| compound | theory | remark | result |
|---|---|---|---|
| Ir_1 on Cu(110) | transition-state theory on r²SCAN+rVV10 | this method missed its lab check on barriers; the adatom is metastable, as it's lower once it enters or rearranges the surface; the prefactor is assumed, and may be tenfold off | exchange rate per path with a surface atom at 25 °C 6.7e+07 s⁻¹; exchange rate per path with a surface atom at 100 °C 5.4e+08 s⁻¹; exchange rate per path with a surface atom at 250 °C 5.8e+09 s⁻¹; exchange rate per path with a surface atom at 400 °C 2.1e+10 s⁻¹ |
| a single Ru adatom on Mo(110) with Cu in a quarter of its top layer | transition-state theory on r²SCAN+rVV10 | not checked against measurements; the added element's arrangement is assumed; the prefactor is assumed, and may be tenfold off | exchange rate per path with a surface atom at 25 °C 2.5e-06 s⁻¹; exchange rate per path with a surface atom at 100 °C 0.0096 s⁻¹; exchange rate per path with a surface atom at 250 °C 120 s⁻¹; exchange rate per path with a surface atom at 400 °C 22000 s⁻¹ |
| isolated Mo adatom on a pseudomorphic Co monolayer on Rh(111) | transition-state theory on PBEsol | not checked against measurements; the adatom is metastable, as it's lower once it enters or rearranges the surface; it's partly embedded in the top layer; the added element's arrangement is assumed; the prefactor is assumed, and may be tenfold off | exchange rate per path with a surface atom at 25 °C 14000 s⁻¹; exchange rate per path with a surface atom at 100 °C 690000 s⁻¹; exchange rate per path with a surface atom at 250 °C 5.7e+07 s⁻¹; exchange rate per path with a surface atom at 400 °C 6.6e+08 s⁻¹ |
| a single Ru adatom on Pd(100) | transition-state theory on PBEsol | the same calculation in r2SCAN+rVV10 missed its lab check on barriers; the prefactor is assumed, and may be tenfold off | exchange rate per path with a surface atom at 25 °C 18000 s⁻¹; exchange rate per path with a surface atom at 100 °C 810000 s⁻¹; exchange rate per path with a surface atom at 250 °C 6.3e+07 s⁻¹; exchange rate per path with a surface atom at 400 °C 7.1e+08 s⁻¹ |
| lone Ru adatom on Ru(0001) capped with one pseudomorphic Co monolayer | transition-state theory on RPBE with PBEsol's prefactor | not checked against measurements; the adatom is metastable, as it's lower once it enters or rearranges the surface; it's partly embedded in the top layer; functionals disagree on its spin; the added element's arrangement is assumed; the prefactor is assumed, and may be tenfold off | exchange rate per path with a surface atom at 25 °C 5.4e+06 s⁻¹; exchange rate per path with a surface atom at 100 °C 8.8e+07 s⁻¹; exchange rate per path with a surface atom at 250 °C 2.1e+09 s⁻¹; exchange rate per path with a surface atom at 400 °C 1.3e+10 s⁻¹ |
| Ru_1 on Ir(100) | transition-state theory on r²SCAN+rVV10 | this method missed its lab check on barriers; the prefactor is assumed, and may be tenfold off | exchange rate per path with a surface atom at 25 °C 0.00026 s⁻¹; exchange rate per path with a surface atom at 100 °C 0.43 s⁻¹; exchange rate per path with a surface atom at 250 °C 2100 s⁻¹; exchange rate per path with a surface atom at 400 °C 230000 s⁻¹ |
| a single Cu adatom on Ta(110) with Si in a quarter of its top layer | transition-state theory on r²SCAN+rVV10 | not checked against measurements; the added element's arrangement is assumed; the prefactor is assumed, and may be tenfold off | exchange rate per path with a surface atom at 25 °C 1.9 s⁻¹; exchange rate per path with a surface atom at 100 °C 580 s⁻¹; exchange rate per path with a surface atom at 250 °C 380000 s⁻¹; exchange rate per path with a surface atom at 400 °C 1.4e+07 s⁻¹ |
| W self-adatom on W(110) with 25 at.% Cu in the outermost layer | transition-state theory on PBEsol with r²SCAN+rVV10's prefactor | not checked against measurements; the added element's arrangement is assumed; the prefactor is assumed, and may be tenfold off | exchange rate per path with a surface atom at 25 °C 5.9e-06 s⁻¹; exchange rate per path with a surface atom at 100 °C 0.021 s⁻¹; exchange rate per path with a surface atom at 250 °C 230 s⁻¹; exchange rate per path with a surface atom at 400 °C 40000 s⁻¹ |
| single Ru adatom on Ga-substituted Co(0001) (Ga in 1/4 of the top layer) | transition-state theory on RPBE | not checked against measurements; the added element's arrangement is assumed; the prefactor is assumed, and may be tenfold off | exchange rate per path with a surface atom at 25 °C 1.1e-07 s⁻¹; exchange rate per path with a surface atom at 100 °C 0.00080 s⁻¹; exchange rate per path with a surface atom at 250 °C 19 s⁻¹; exchange rate per path with a surface atom at 400 °C 5100 s⁻¹ |
| a single Mo adatom on Fe(100) | transition-state theory on r²SCAN+rVV10 with RPBE's prefactor | this method missed its lab check on barriers; the prefactor is assumed, and may be tenfold off | exchange rate per path with a surface atom at 25 °C 0.43 s⁻¹; exchange rate per path with a surface atom at 100 °C 140 s⁻¹; exchange rate per path with a surface atom at 250 °C 100000 s⁻¹; exchange rate per path with a surface atom at 400 °C 3.9e+06 s⁻¹ |
| a single Ru adatom on Mg(0001) | transition-state theory on r²SCAN+rVV10 | this method missed its lab check on barriers; the adatom is metastable, as it's lower once it enters or rearranges the surface; a lower route may have been missed; functionals disagree on its spin; the prefactor is assumed, and may be tenfold off | exchange rate per path with a surface atom at 25 °C 3.1e+09 s⁻¹; exchange rate per path with a surface atom at 100 °C 1.2e+10 s⁻¹; exchange rate per path with a surface atom at 250 °C 5.5e+10 s⁻¹ |